Crystal, Space group, Method, Remark, Energy of mixing from CdTe and CdSe in the F-43m structure [meV/atom]
cubic ordered CdTe0.75Se0.25, P-43m, rSCAN, doubtful: it includes the strain energy of another functional's geometry, 10.91